First-principles data

YSc8 (space group I4/mmm), (110) surface, 20.7 Å film by WC (remark: doubtful: it includes the strain energy of another functional's geometry) => γ_surf 1.3 J/m²
SrZnRhSn₂ (space group P4/nmm, #129), (100) face, 4.6 Å film by DFT-PBEsol => γ_surf 0.8 J/m²
beta-TiCu₄, (001) face, 12.8 Å film by vdW-DF-cx (remark: doubtful: it includes the strain energy of another functional's geometry) => γ_surf 2.6 J/m²
CoPt₂Cu (space group P4/mmm, #123), (110) face, 3.8 Å film by EAM (force field) => γ_surf 2.6 J/m²